DFT results

At the DFT (PBEsol) level, a rutile TiO₂/GeO₂ (100) superlattice (1 and 1 cation planes in turn, stress-free, space group Cmmm, the ideal rutile cell's axes, single domain at 0 K and fixed strain) (remark: the same calculation in r2SCAN+rVV10 missed its lab check; undoped rutile TiO2 comes out much too soft) shows a finite-field dielectric constant along the stacking direction between ±1 MV/cm of 32.4, a P(1 MV/cm) − P(0) normal to the layers of 2.78 μC/cm2 and an energy-storage density W at E = 1 MV/cm (E ⊥ layers) of 1.39 J/cm³.

According to r2SCAN+rVV10//rev-vdW-DF2, the formation of CN* and H* from adsorbed HCN on (010)-oriented ScSi with Sc/Si surface termination (Miller indices for c < a < b) (remark: the same calculation in rev-vdW-DF2 missed its lab check; the program warned about an electronic state) has an activation energy from the adsorbed reactant of 0.57 eV and an apparent activation energy relative to the gas-phase reactant of -1.32 eV.

At the LAK + Boltzmann transport level, P21/m AuAl(010) with 15.0 O atoms per nm², deposited at random and annealed (mean of 2 samples, 160 Å² surface cell, cell with β = 92°) (remark: the same calculation in r2SCAN missed its lab check on pure metals; a wider cell would probably scatter more) shows a diffuse scattering fraction 1 - p (0 for specular scattering) of 0.692, a resistivity size-effect coefficient per surface, Δρ × t, thick-film limit, average over current directions of 14.13 μΩ cm nm, a Δρ·d per surface, thick-film limit, I ∥ [100] of 18.74 μΩ cm nm and an added resistivity times thickness per surface of a thick film (current perpendicular to [100]) of 9.52 μΩ cm nm.

At the DD-r2SCAN level, the point defect V_Hf in HfO₂ (space group Pca2₁) (μ_tot(q = -1) = 1 μB, μ_tot(q = -2) = 0 μB) shows a configuration-coordinate difference ΔQ between the q = -1 and q = -2 equilibrium geometries of 3.00 amu^½ Å and a largest atomic displacement between the -1 and -2 charge states of 0.24 Å.

At the transition-state theory on r2SCAN+rVV10 level, the reaction [C6H5N]H* + Hf(NMe2)4 → [C6H5N]Hf(NMe2)3* + HNMe2 (Hf(NMe2)4 = tetrakis(dimethylamido)hafnium) at a full inhibitor layer of aniline (bound by aniline + OH* → C6H6N* + H2O; 2.3 per nm²), less one molecule per cell, on hydroxylated monoclinic ZrO2(-111), with 4.5 bridging OH per nm² (1.33 nm² cell, gas at 10 Pa) (remark: not checked against measurements; from a constrained structure, not a true saddle; the top may be a constrained point on the way into the layer; with estimated vibrations) shows a log10 of the net rate per site in s⁻¹ at 150 °C, ignoring competing reactions of 2.5, a log10 of the net rate per site in s⁻¹ at 250 °C, ignoring competing reactions of 0.5 and a log10 of the net rate per site in s⁻¹ at 350 °C, ignoring competing reactions of -0.8.

According to r2SCAN ΔSCF on r2SCAN+rVV10 geometries, a Si atom (in C2H6NSi; bonded to N, and to 3 Ru of the surface) of reacted SiH3(NMe2) (split into C2H7NSi (on Ru) and 2 × H (on Ru)) on Ru(0001) with a quarter monolayer of atomic oxygen adsorbed at hcp hollows in a (2×2) arrangement (surface coverage 0.99 nm⁻²) (remark: its lab check passed, but had no case like this; other products may be lower) has a binding energy of the Si 2p3/2 photoemission line (zero at the Fermi level, calibrated using one measured line) of 99.78 eV.

At the RPBE level, Pd at the Mo Σ3 (112) symmetric tilt GB with [11̄0] tilt axis (bcc) (solute coverage of one atom per 0.73 nm²) (remark: only its sign in r2SCAN was checked against measurements) shows a ΔW_sep per solute atom (Rice-Wang), solute at the most stable site of either fracture surface, negative for embrittlement of -1.21 eV.

According to rev-vdW-DF2, IrH(PF₃)₃ on the Si-terminated IrSi(011) surface (axes b < a < c) (remark: this method missed its lab check) has a formation energy ΔE_f with respect to solid iridium and gaseous HF, PH₃ and H₂ of -7.72 eV.